First-principles data

With HSE06 on r2SCAN geometries, we obtain for a Zn atom (bonded to 4 O; 3.93 Å from the defect) at an O vacancy holding two H (charge 0; as two H on metals; the missing O was bonded to 2 In and 1 Ga; nearest metals Ga at 1.9 Å, In at 2.3 Å, In at 2.3 Å, In at 3.5 Å and Zn at 4.0 Å) in low-density non-crystalline InGaZnO4 (mass density 4.75 g/cm³) (remark: such values missed their lab check; a learned potential made the glass) a ⁶⁷Zn NQCC (C_Q) of 28.2 MHz.